Calculated properties

| Compound | Symmetry | System | Method | Electron affinity [eV] |
|---|---|---|---|---|
| indium gallium sulfide InGaS3 | R32 | (10-10) surface plane, 5.6 Å film | PBE+D4 | 4.47 |
| ordered Mg0.5Zn0.5Br2 | P2/m | two-dimensional structure, 2 layers | HSE06+D3(BJ) | 3.21 |
| Hg5Se4Te | I-4m2 | (100) surface, 8.8 Å film | LDA | 4.77 |
| CdCl2 | - | sheet, under +0.8% of biaxial strain in its plane | PBE+D4 | 3.95 |